Simulation summary

With r²SCAN, we obtain for a N_S-V_S pair in 2H-WS2 (C_3v-symmetric center with charge +1, 2H host at measured lattice parameters) a mean distance from N to 3 W neighbours (for the defect's N) of 1.940 Å and a net spin moment of 0 μB.